Simulation summary

the aqueous reaction B(NH2)2(NHB(OH)(NH2)) + H3PO4 → B(NH2)3 + P(O)(OH)2(OB(OH)(NH2)), undissociated molecules at 1 mol/L in pure water, no explicit solvent
functional: LC-ωPBE-D3(BJ)/SMD//B3LYP-D4
remark: checked against only a few measurements
reaction free energy at 25 °C: -29.8 kJ/mol

α-cristobalite SiO2(101) surface with 4.9 single silanols/nm², etch step (*O)SiF(CH3)2 + HF(g) → *OH + SiF2(CH3)2(g) (HF breaking the last Si-O back bond), lateral cell size: 1.63 nm²
functional: transition-state theory on r2SCAN+rVV10
remark: this method missed its lab check on barriers
base-10 logarithm of the reaction rate in s⁻¹ per unoccupied site, starting from the gaseous reactant at 1 Torr and 250 °C: -2.3
base-10 logarithm of the reaction rate in s⁻¹ per unoccupied site, starting from the gaseous reactant at 1 Torr and 600 °C: -0.2
log base 10 of the per-second reaction rate constant of the adsorbed species at 25 °C: -6.8
log base 10 of the per-second reaction rate constant of the adsorbed species at 250 °C: 1.7
log base 10 of the per-second reaction rate constant of the adsorbed species at 600 °C: 6.3

rutile germanium dioxide in P42/mnm, tetragonal, oxygen monovacancy next to an aluminum substitutional on germanium (V_O–Al_Ge), charge 0, spin 1/2, about C2v symmetry, nucleus: O with 3 Ge at 1.88 to 1.91 Å, 3.28 Å from the atom with the most spin, mean of 4 alike
functional: PBEsol on HSE06 geometries
remark: this charge is never the stable one
¹⁷O isotropic hyperfine coupling constant: -7.71 MHz
¹⁷O dipolar hyperfine coupling T (A∥ = a_iso + 2T): -1.45 MHz
e²qQ/h for ¹⁷O: 7.69 MHz
integrated spin magnetization in the atom's Voronoi volume: 0.009 electrons

β-phase Ga2O3 (010) facet with a hydroxyl layer of 5.8 terminally bound and 5.8 bridge-bonded OH per nm², surface Ga atom (bonded to 5 O, and to F of the adsorbate; 1.9 Å below the adsorbate-free surface's top heavy atom; Ga-O 1.88 to 2.07 Å, Ga-adsorbate F 2.14 Å) beside intact adsorbed MoF6, adsorbed at a surface density of 0.73 × 10¹⁴ per cm²
functional: r2SCAN on r2SCAN+rVV10 geometries
remark: at best metastable, as a reacted form is lower; a bond of the surface opens
ground-state Bader charge of Ga: 2.00 e
final-state Bader charge of Ga, including the core-hole charge: 2.43 e

Nb substituting for Mo next to P substituting for S in free-standing single-layer 2H-MoS2
functional: DFT-HSE06
favoured charge state q for EF in the middle of the gap: -1 e
highest stable charge state: 0.00 e
most negative stable charge state: -2 e

beta-silicon nitride, germanium substitutional on silicon next to a carbon substitutional on silicon (Ge_Si–C_Si), charge -1, spin 1/2, about C1 symmetry, nucleus: Si with 4 N at 1.72 to 1.74 Å, 2.49 Å from the atom with the most spin
functional: DFT-HSE06
remark: the isotropic part lacks core polarization
smallest-magnitude principal value of the ²⁹Si hyperfine tensor: -56.6 MHz
²⁹Si principal hyperfine coupling constant (intermediate in magnitude): -57.0 MHz
²⁹Si principal hyperfine coupling constant of largest magnitude: -67.0 MHz

gaseous Ta(CH3O)2I3
functional: ωB97X-D3(BJ)
permanent dipole moment: 0.75 D

bare Re(0001), ordered monolayer of the amine C18H39N (R-NH2 → RNH2*, R = octadecyl), 4.36 molecules per nm², 2 per cell
functional: BEEF-vdW on rev-vdW-DF2 geometries
remark: this kind of calculation missed its lab check; such changes were mostly too negative
Φ_coated − Φ_uncoated: -2.87 eV

InAlP2 (P-4m2) with Ge on 6.25% of the P sites (1.4×10²¹ cm⁻³), ordered alloy, periodic array of neutral dopants, at the undoped r2SCAN lattice, no spin-orbit coupling
functional: TASK on r2SCAN geometries
remark: not checked against measurements; its carriers are neither clearly free nor bound; the valence band edge is ill-defined
dopant-induced shift ΔE of the lowest-lying sublevel of the minority-spin valence-band edge: -0.581 eV
spectral weight of the lowest-energy component of the split valence band maximum in the minority-spin channel: 8 %
doping-induced valence-band-edge shift ΔEv for the second-lowest split component (minority spin): -0.334 eV
spectral weight of the second-lowest-energy component of the split valence band maximum in the minority-spin channel: 20 %
change in energy on doping of the third-lowest level of the split valence band edge, minority spin: 0.289 eV
relative spectral weight of the third-lowest level of the split VB edge, minority spin: 41 %

lone Zr ad-atom on Os(0001)
functional: r2SCAN+rVV10
remark: this method missed its lab check on barriers
surface migration energy by the hopping mechanism, easiest direction: 0.431 eV

Si2H6* → SiH3SiH2* + H* on δ-Ni2Si(100) (b < a < c), Ni-terminated, 13.4 Si nm⁻² precoverage, periodic surface cell of 1.05 square nanometres
functional: RPBE//rev-vdW-DF2
remark: the surface itself rearranges
reverse activation energy relative to the separately adsorbed products: 2.02 eV
saddle-point energy with respect to the gaseous reactant: 0.87 eV

α-Al2O3 in R-3c, Ca on Al's site next to Cl on O's site, charge +2, spin 1, about C1 symmetry, nucleus: Al with 6 O at 1.80 to 2.11 Å, 5.9 Å from the atom with the most spin
functional: DD-PBE0 on HSE06 geometries
remark: the sign means little, as η is near 1
²⁷Al quadrupolar coupling constant: -6.12 MHz

hexagonal gallium nitride, fluorine in an interstitial position next to a boron substitutional on gallium (F_i–B_Ga), charge 0, spin 1/2, about Cs symmetry, nucleus: B with 1 F at 1.38 Å and 3 N at 1.62 to 1.63 Å, part of the defect, 3.38 Å from the atom with the most spin
functional: r2SCAN on HSE06 geometries
remark: in a test radical the isotropic part was over 25% off the all-electron value
isotropic component of the boron-11 hyperfine interaction: 10.1 MHz
A_dip(¹¹B) (A∥ = A_iso + 2A_dip): 2.74 MHz

non-crystalline InGaZnO4, reaction Zn-O + H2S → Zn-SH + H-O of one molecule with one Zn-O bond, representative site with a 1.92 Å Zn–O bond, target Zn bound to 4 O, leaving O bound to 1 Ga, 1 Zn and 1 In inclined at 110° and 113° to the bond
functional: rev-vdW-DF2 on r2SCAN+rVV10 geometries
remark: barely checked against measurements; a learned potential made the glass; other bonds change too; probably about 0.2 eV too low, to judge by coupled cluster on molecules; the search is unsure in glasses with a metal
E(TS) − E(free molecule) − E(empty glass): 4.26 eV
activation energy Ea from the lowest-energy pre-reaction state at the bond: 0.35 eV

amorphous phase of In-Ga-Zn-O with 3:1:1 cation stoichiometry, O atom (bonded to 3 Ga at 1.85 to 1.99 Å), quenched structure 7, no defects
functional: r2SCAN with semicore states
remark: such values missed their lab check; a learned potential made the glass
¹⁷O C_Q: 5.07 MHz

Co (cobalt) in P63/mmc, hexagonal, sulfur interstitial migration, FM, fastest axis, in the (001) plane, p_H2S = p_H2 = 1 bar, dilute approx., compound phases excluded
functional: PBEsol + harmonic transition-state theory on rescaled RPBE geometries and vibrations
remark: not checked against measurements
log10 P (permeability in atoms/m/s, T = 100 °C): -20.2
log10 P (permeability in atoms/m/s, T = 400 °C): -2.0
log10 P (permeability in atoms/m/s, T = 800 °C): 6.5

monoclinic HfO2(010) between W(110) electrodes with 5.6 more O per nm², added Si atom (bonded to 3 O at 1.64 to 1.73 Å and 1 W at 2.68 Å; 2.0 Å into the monoclinic HfO2(010) from the electrode's outer plane) at Si on Hf's site (2.0 Å into the monoclinic HfO2(010) from the electrode's outer plane) in a stack
functional: LAK ΔSCF on r2SCAN geometries
remark: atoms' shifts narrowly missed their lab check; one small model of the interface; includes a wider rearrangement of the stack; the oxide's binding energies are probably too high
Si 2p BE (vs. EF, calibrated to one measured line): 101.63 eV

H2O2-induced Ge–N bond breaking without O–O dissociation at an oxidized germanium nitride surface in water (cluster model: GeF3-NHGe(OH)3), plus 3 explicit H2O, etchant conc. 1 M, proceeding associatively
functional: ωB97M-V/SMD//B3LYP-D4
remark: this method missed its lab check; no saddle was found, so a constrained structure stands in for it
ΔE(TS6) relative to separated reactants, Ge-N bond cleavage: -68.3 kJ/mol

the reaction Si2H6* → 2 SiH3* on Ru(0001) precovered with 1.9 acac per nm², 1.59 nm² cell, acac: acetylacetonate
functional: optB88-vdW//rev-vdW-DF2
remark: the same calculation in rev-vdW-DF2 missed its lab check on clean surfaces' barriers; a bond is so stretched that an adsorbate may be little more than its pieces; the barrier may be too high, as the path starts above the reactants' lowest state; an earlier saddle may be higher
reverse activation energy relative to the separately adsorbed products: 1.07 eV

amorphous phase of In-Ga-Zn-O with 5:1:6 cation stoichiometry, H atom (neighbours Zn at 1.81 Å (which has 3 O), In at 1.93 Å (5 O); nearest O at 2.76 and 2.79 Å) at an O vacancy holding one H (charge +1; as H on metal; the missing O was bonded to 2 In and 2 Zn; nearest metals Zn at 1.7 Å, In at 2.0 Å, In at 2.6 Å, Zn at 2.8 Å and Zn at 3.0 Å)
functional: DFT-r2SCAN
remark: such values missed their lab check, which had only other elements; a learned potential made the glass
²H quadrupole coupling constant C_Q: 0.057 MHz
EFG asymmetry parameter η: 0.22

NiAl in Pm-3m, randomly placed Nb atoms on Al sites, 2.8 per 100 lattice sites, or 6% of the Al sites, begun with parallel moments, atoms at rest, averaged over directions
functional: PBEsol + Kubo-Greenwood
residual electrical resistivity of the up-spin subband alone (initial moments taken as spin up): 77 μΩ cm
ρ0↓ (↓ = spin antiparallel to the starting moments): 77 μΩ cm

TiSi2 (titanium disilicide) in Cmcm, orthorhombic, osmium diffusion by exchange with a vacancy, on the Ti site, paired with a V_Ti, axes a < c < b
functional: RPBE on r2SCAN geometries
remark: not checked against measurements; an upper bound; activation energies built on it missed their lab check
migration energy along [100]: 3.97 eV
upper limit of the migration energy within the (010) plane: 4.47 eV
upper bound on the migration barrier for three-dimensional diffusion: 6.00 eV
highest transition-state energy among the impurity hops, referenced to the ground-state impurity–vacancy complex: 3.45 eV

Si2CN4 (silicon carbodiimide nitride) in Aea2, orthorhombic, tantalum substitutional on carbon (Ta_C)
functional: r2SCAN with HSE06 band edges
remark: a charge may not be stable; such peaks were too low in GaN; this method missed its lab check on levels
PL peak position for radiative hole capture by the 0 charge state: 1.44 eV

gaseous InMe2(NH3), name: amminedimethylindium
functional: G0W0@ωB97X-D3(BJ)//ωB97X-D3(BJ)
remark: not checked against measurements
EB of occupied level 1 (numbered from the HOMO, degenerate levels grouped): 6.1 eV
EB of occupied level 2 (numbered from the HOMO, degenerate levels grouped): 8.4 eV
EB of occupied level 3 (numbered from the HOMO, degenerate levels grouped): 8.9 eV
EB of occupied level 4 (numbered from the HOMO, degenerate levels grouped): 10.5 eV
EB of occupied level 5 (numbered from the HOMO, degenerate levels grouped): 10.9 eV
EB of occupied level 6 (numbered from the HOMO, degenerate levels grouped): 13.1 eV

(0001)-oriented LaF3 surface, ligand transfer F* + SiF2Cl2 → Cl* + SiF3Cl, which hands Cl to a top La atom (originally bonded to 9 F), in-plane supercell area: 1.33 nm2
functional: transition-state theory on HSE06-D3(BJ)//r2SCAN+rVV10
remark: r2SCAN+rVV10 missed its lab check on barriers; a higher saddle may lie on the way; other bonds change too; the saddle covers only a later part of the step
log10 of the rate per vacant site in s⁻¹ for barrier crossing from the gas phase, 1 Torr and 350 °C: 4.0
log10 of the kinetic constant in s⁻¹ for the adsorbed molecule passing over the barrier at 150 °C: 8.0
log10 of the kinetic constant in s⁻¹ for the adsorbed molecule passing over the barrier at 250 °C: 8.9
log10 of the kinetic constant in s⁻¹ for the adsorbed molecule passing over the barrier at 350 °C: 9.5

an N dangling bond (backed by three Ga) near the interface of HfO2 on GaN(0001), 1.1 Å into the GaN from interface 2, the N face, (000-1), of GaN against HfO2, total charge 0, reaction: N-H + H′2 → N-H′ + HH′
functional: DFT-r2SCAN
remark: one path at one site in one model; the top is that of another move than the named bonds'; the path isn't fully converged; more than one step, with one saddle converged; the path dips below its start; a lower spin state wasn't relaxed; only H's modes are counted; not checked against measurements
change in forward barrier height due to zero-point energy, for hydrogen: -0.070 eV
zero-point energy contribution to the forward reaction barrier for deuterium: -0.050 eV
ZPE correction to the reverse activation energy (H): -0.018 eV
zero-point contribution to the barrier of the back reaction with deuterium: -0.013 eV
ΔE_ZPE (reaction, H): -0.052 eV
change in reaction energy due to zero-point energy, deuterated: -0.037 eV

reaction CH3CH(CH3)NCHCHNC(CH3)CH3* + O* → CH3CH(CH3)NCHCNC(CH3)CH3* + OH* on the Ni(111) surface
functional: rev-vdW-DF2
C-H separation at the saddle point for the dissociating bond: 1.45 Å
forming H-O bond distance at the TS: 1.27 Å
ν_imag of the transition state (magnitude, slab frozen): 1558 cm-1
net Bader charge of the adsorbate at the transition state: -1.22 e
ZPE(TS) − ZPE(reactant state): -0.17 eV

reaction Ir(acac)(CO)2* + O* → Ir(CH3C(O)CC(CH3)O)(CO)2* + OH* on Ir(111) precovered with 7.4 O per nm², 1.61 nm² cell, acac: acetylacetonate
functional: r2SCAN+rVV10//rev-vdW-DF2
remark: the same calculation in rev-vdW-DF2 missed its lab check on clean surfaces' barriers; the barrier may be far too high, as the path may not begin at the reactant's lowest pose
barrier height from the separately adsorbed reactants: 2.02 eV

amorphous In-Ga-Zn oxide (In:Ga:Zn = 2:3:1), Ga atom (bonded to 5 O; 3.26 Å from the defect) at an O vacancy with one H 5.5 Å away (charge +1; as H on metal; the missing O was bonded to 1 In and 2 Ga; the metals nearest to the vacant site are Ga at 1.8 Å, Ga at 2.1 Å, In at 2.3 Å, Ga at 2.8 Å and Ga at 3.3 Å)
functional: DFT-r2SCAN
remark: not checked against measurements; a learned potential made the glass; without the cell's charged background, about 0.2 eV higher per unit of positive charge; with the core hole its sign may differ
initial-state contribution to the Ga 1s binding energy shift from the average over Ga atoms in the defect-free film: 0.24 eV
ΔEB(Ga 1s, initial state) with respect to the same site in the defect-free cell: -0.04 eV

Ga DB (3 N back-bonds) with Ge on the Ga site, SiO2 on polar Al0.25Ga0.75N, near-interface, Al0.25Ga0.75N side of interface 1 with SiO2 (Al0.25Ga0.75N(0001), metal polarity), distance 0.5 Å
functional: DFT-HSE06
remark: one site in one model; shallow levels aren't counted; the defect moves or rebonds away from this site; includes a wider rearrangement of the stack
stable charge state q at EF = EV (Al0.25Ga0.75N): 2 e
stable defect charge state at EF = EC of Al0.25Ga0.75N: 0.00 e

MgO (magnesium oxide) in Fm-3m, cubic, sodium substitutional on magnesium next to a nitrogen substitutional on oxygen (Na_Mg–N_O), charge 0, spin 1, about C2v symmetry, nucleus: O with 6 Mg at 2.09 to 2.11 Å, 3.01 Å from the atom with the most spin, mean of 2 alike
functional: r2SCAN on HSE06 geometries
e²qQ/h for ¹⁷O: -0.34 MHz
integrated spin magnetization in the atom's Voronoi volume: -0.004 electrons

hydroxylated bixbyite In2O3(111), with 3.4 bridging OH per nm², C atom (in CHO2; bonded to H and 2 O) of the adsorbed product of the step OH* + HCOOH → O2CH* + H2O, coverage 0.56 per nm²
functional: PBEsol ΔSCF on r2SCAN+rVV10 geometries
remark: not checked against measurements; the product may have lower forms; less sure, as electrons probably drifted into a level that the hole pulls down
C 1s XPS chemical shift with respect to C bound to H and 2 O in gas-phase HCOOH: -2.81 eV